First-principles data

## non-crystalline Ga-Zn oxide of metal composition Ga:Zn = 1:5, Zn atom (bonded to 4 O; to 5 O without the defect; 2.86 Å from the defect) at interstitial H (charge +1; as a hydroxyl; nearest metals Ga at 2.5 Å, Zn at 2.6 Å, Zn at 2.9 Å, Zn at 2.9 Å and Zn at 3.0 Å)
DFT (r2SCAN) results
remark: such values missed their lab check; a learned potential made the glass; the sign means little, as η is near 1
⁶⁷Zn quadrupole coupling constant (C_Q): -29.2 MHz
EFG asymmetry parameter η: 0.99

## amorphous Ga-Zn oxide (Ga:Zn = 1:1), Zn atom (bonded to 4 O; to 3 O without the defect; 3.39 Å from the defect) at interstitial H (charge +1; as a hydroxyl; nearest metals Zn at 2.3 Å, Ga at 2.6 Å, Ga at 2.6 Å, Zn at 2.6 Å and Zn at 2.7 Å)
LAK on r2SCAN geometries results
remark: such values missed their lab check; a learned potential made the glass
⁶⁷Zn quadrupole coupling constant (C_Q): 45.6 MHz

## amorphous In-Ga-Zn oxide (In:Ga:Zn = 5:1:3), Zn atom (bonded to 5 O; 3.18 Å from the defect) at interstitial H (charge -1; as H on metal; nearest metals In at 1.8 Å, In at 1.9 Å, Zn at 2.8 Å, Ga at 2.9 Å and Zn at 3.2 Å)
HSE06 on r2SCAN geometries results
remark: such values missed their lab check; a learned potential made the glass; usually not the lowest form at this charge
⁶⁷Zn quadrupole coupling constant (C_Q): -16.4 MHz

## non-crystalline In-Zn oxide of metal composition In:Zn = 1:2, Zn atom (bonded to 4 O; 2.97 Å from the defect) at interstitial H (charge -1; as H on metal; nearest metals Zn at 1.8 Å, In at 2.0 Å, Zn at 2.8 Å, Zn at 3.0 Å and In at 3.0 Å)
LAK on r2SCAN geometries results
remark: such values missed their lab check; a learned potential made the glass; usually not the lowest form at this charge
⁶⁷Zn quadrupole coupling constant (C_Q): 46.2 MHz

## non-crystalline InGaZnO4, Zn atom (bonded to 4 O; 3.91 Å from the defect) at an O vacancy with one H 3.5 Å away (charge -1; as H on metal; the missing O was bonded to 3 In and 1 Ga; the metals nearest to the vacant site are In at 1.6 Å, In at 1.8 Å, In at 2.2 Å, Zn at 3.5 Å and Ga at 3.6 Å)
LAK on r2SCAN geometries results
remark: such values missed their lab check; a learned potential made the glass; metals trap two of the electrons, and in HSE06 such forms are almost never as stable as charge +1
⁶⁷Zn quadrupole coupling constant (C_Q): 35.3 MHz

## non-crystalline In-Zn oxide of metal composition In:Zn = 1:3, Zn atom (bonded to 4 O; 2.67 Å from the defect) at interstitial H (charge -1; as H on metal; nearest metals Zn at 1.6 Å, Zn at 1.7 Å, Zn at 2.7 Å, In at 2.9 Å and Zn at 3.2 Å)
LAK on r2SCAN geometries results
remark: such values missed their lab check; a learned potential made the glass; usually not the lowest form at this charge; includes a lasting rearrangement of the glass
⁶⁷Zn quadrupole coupling constant (C_Q): -8.1 MHz

## amorphous In-Ga-Zn oxide (In:Ga:Zn = 1:1:2), Zn atom (bonded to 4 O; 3.33 Å from the defect) at an O vacancy (charge +2; the missing O was bonded to 1 In, 1 Ga and 1 Zn; nearest metals In at 2.2 Å, Ga at 2.3 Å, Zn at 2.4 Å, Zn at 3.2 Å and Zn at 3.3 Å)
DFT (r2SCAN) results
remark: such values missed their lab check; a learned potential made the glass
⁶⁷Zn quadrupole coupling constant (C_Q): -12.7 MHz
EFG asymmetry parameter η: 0.87

## amorphous Ga-Zn oxide (Ga:Zn = 1:2), Zn atom (bonded to 3 O; to 4 O without the defect; 2.59 Å from the defect) at an O vacancy holding one H (charge +1; as H on metal; the missing O was bonded to 1 Ga and 3 Zn; nearest metals Ga at 1.7 Å, Zn at 2.2 Å, Zn at 2.3 Å, Zn at 2.6 Å and Zn at 3.4 Å)
HSE06 on r2SCAN geometries results
remark: such values missed their lab check; a learned potential made the glass
⁶⁷Zn quadrupole coupling constant (C_Q): 50.2 MHz

## non-crystalline In-Zn oxide of metal composition In:Zn = 1:5, Zn atom (bonded to 4 O; 2.44 Å from the defect) at interstitial H (charge +1; as a hydroxyl; nearest metals Zn at 2.3 Å, Zn at 2.4 Å, Zn at 2.8 Å, Zn at 2.8 Å and Zn at 2.8 Å)
DFT (r2SCAN) results
remark: such values missed their lab check; a learned potential made the glass
⁶⁷Zn quadrupole coupling constant (C_Q): -25.5 MHz
EFG asymmetry parameter η: 0.77

## amorphous In-Zn oxide (In:Zn = 2:1), Zn atom (bonded to 4 O and 1 H; to 4 O without the defect; 2.06 Å from the defect) at interstitial H (charge -1; as H on metal; nearest metals Zn at 1.9 Å, In at 2.0 Å, Zn at 2.1 Å, Zn at 2.8 Å and In at 3.3 Å)
LAK on r2SCAN geometries results
remark: such values missed their lab check; a learned potential made the glass; usually not the lowest form at this charge
⁶⁷Zn quadrupole coupling constant (C_Q): -11.2 MHz

## amorphous multicomponent oxide with In, Ga and Zn cations in a mole ratio of 1:3:6, Zn atom (bonded to 4 O; 3.16 Å from the defect) at an O vacancy holding two H (charge 0; as two H on metals; the missing O was bonded to 4 Zn; nearest metals Zn at 1.8 Å, Zn at 2.1 Å, Zn at 2.4 Å, Zn at 2.8 Å and Ga at 3.4 Å)
HSE06 on r2SCAN geometries results
remark: such values missed their lab check; a learned potential made the glass
⁶⁷Zn quadrupole coupling constant (C_Q): 31.8 MHz

## amorphous multicomponent oxide with In, Ga and Zn cations in a mole ratio of 5:1:6, Zn atom (with a share of the trapped electrons; neighbours O at 1.92, 2.04 and 2.36 Å; nearest metal Zn at 2.43 Å; 1.55 Å from the defect) at an O vacancy with one H 2.4 Å away (charge -1; as H on metal; the missing O was bonded to 1 In and 2 Zn; the metals nearest to the vacant site are Zn at 1.5 Å, Zn at 1.6 Å, In at 2.4 Å, Zn at 2.8 Å and Zn at 2.9 Å)
DFT (r2SCAN) results
remark: such values missed their lab check; a learned potential made the glass; it may ionize in a larger cell; metals trap two of the electrons, and in HSE06 such forms are almost never as stable as charge +1
⁶⁷Zn quadrupole coupling constant (C_Q): 33.5 MHz
EFG asymmetry parameter η: 0.68

## amorphous In-Ga-Zn oxide (In:Ga:Zn = 2:1:3), Zn atom (bonded to 5 O; to 4 O without the defect; 2.49 Å from the defect) at interstitial H (charge -1; as a hydroxyl; nearest metals Zn at 2.5 Å, Zn at 2.5 Å, In at 2.7 Å, Ga at 2.7 Å and Zn at 3.2 Å)
DFT (r2SCAN) results
remark: such values missed their lab check; a learned potential made the glass; it may ionize in a larger cell; metals trap two of the electrons, and in HSE06 such forms are almost never as stable as charge +1; the sign means little, as η is near 1
⁶⁷Zn quadrupole coupling constant (C_Q): 15.0 MHz
EFG asymmetry parameter η: 0.91

## amorphous multicomponent oxide with In, Ga and Zn cations in a mole ratio of 3:1:1, Zn atom (neighbours O at 1.98, 2.02 and 2.05 Å; H at 1.63 Å; nearest metal Ga at 2.90 Å; 1.63 Å from the defect) at interstitial H (charge -1; as H on metal; nearest metals Zn at 1.6 Å, Ga at 1.8 Å, In at 3.1 Å, In at 3.3 Å and In at 3.3 Å)
LAK on r2SCAN geometries results
remark: such values missed their lab check; a learned potential made the glass; usually not the lowest form at this charge
⁶⁷Zn quadrupole coupling constant (C_Q): -11.1 MHz
EFG asymmetry parameter η: 0.25

## non-crystalline In-Zn oxide of metal composition In:Zn = 5:1, Zn atom (bonded to 4 O; 3.56 Å from the defect) at an O vacancy (charge +2; the missing O was bonded to 4 In; nearest metals In at 1.8 Å, In at 2.4 Å, In at 2.9 Å, In at 3.0 Å and Zn at 3.2 Å)
LAK on r2SCAN geometries results
remark: such values missed their lab check; a learned potential made the glass
⁶⁷Zn quadrupole coupling constant (C_Q): 13.0 MHz

## amorphous multicomponent oxide with In, Ga and Zn cations in a mole ratio of 2:1:1, Zn atom (bonded to 5 O; to 4 O without the defect; 2.50 Å from the defect) at two interstitial H from a split H2 (charge 0; as one H on metal and a hydroxyl; the metals nearest to either H are In at 1.7 Å, Zn at 2.5 Å, Ga at 2.6 Å, In at 2.6 Å and Ga at 3.0 Å)
DFT (r2SCAN) results
remark: such values missed their lab check; a learned potential made the glass; the structure isn't a minimum in HSE06; the sign means little, as η is near 1
⁶⁷Zn quadrupole coupling constant (C_Q): -13.2 MHz
EFG asymmetry parameter η: 0.91

## amorphous multicomponent oxide with In, Ga and Zn cations in a mole ratio of 1:1:4, Zn atom (bonded to 5 O; to 4 O without the defect; 2.53 Å from the defect) at interstitial H (charge +1; as a hydroxyl; nearest metals Zn at 2.4 Å, Zn at 2.4 Å, Zn at 2.5 Å, Zn at 2.7 Å and In at 2.7 Å)
HSE06 on r2SCAN geometries results
remark: such values missed their lab check; a learned potential made the glass
⁶⁷Zn quadrupole coupling constant (C_Q): 18.5 MHz

## amorphous Ga-Zn oxide (Ga:Zn = 2:1), Zn atom (bonded to 5 O; to 4 O without the defect; 3.64 Å from the defect) at an O vacancy (charge 0; the missing O was bonded to 2 Ga and 1 Zn; nearest metals Zn at 1.3 Å, Ga at 1.6 Å, Ga at 2.8 Å, Ga at 3.2 Å and Ga at 3.5 Å)
LAK on r2SCAN geometries results
remark: such values missed their lab check; a learned potential made the glass; includes a lasting rearrangement of the glass
⁶⁷Zn quadrupole coupling constant (C_Q): 20.6 MHz

## non-crystalline Ga-Zn oxide of metal composition Ga:Zn = 5:1, Zn atom (bonded to 4 O; 3.80 Å from the defect) at an O vacancy holding one H (charge -1; as H on metal; the missing O was bonded to 3 Ga; nearest metals Ga at 1.8 Å, Ga at 1.8 Å, Ga at 2.5 Å, Ga at 3.4 Å and Ga at 3.7 Å)
DFT (r2SCAN) results
remark: such values missed their lab check; a learned potential made the glass; metals trap two of the electrons
⁶⁷Zn quadrupole coupling constant (C_Q): 48.9 MHz
EFG asymmetry parameter η: 0.33

## amorphous multicomponent oxide with In, Ga and Zn cations in a mole ratio of 1:2:1, Zn atom (bonded to 4 O at 1.90 to 2.03 Å), quenched sample no. 8, free of defects
LAK on r2SCAN geometries results
remark: such values missed their lab check; a learned potential made the glass
⁶⁷Zn quadrupole coupling constant (C_Q): 29.9 MHz

## amorphous In-Zn oxide (In:Zn = 1:1), Zn atom (neighbours O at 1.99, 2.01 and 2.03 Å; H at 1.66 Å; nearest metal Zn at 2.77 Å; 1.66 Å from the defect) at an O vacancy with one H 4.1 Å away (charge -1; as H on metal; the missing O was bonded to 2 In and 2 Zn; the metals nearest to the vacant site are Zn at 1.6 Å, In at 1.8 Å, In at 2.5 Å, In at 3.1 Å and Zn at 3.3 Å)
HSE06 on r2SCAN geometries results
remark: such values missed their lab check; a learned potential made the glass; metals trap two of the electrons, and in HSE06 such forms are almost never as stable as charge +1
⁶⁷Zn quadrupole coupling constant (C_Q): 20.5 MHz
EFG asymmetry parameter η: 0.78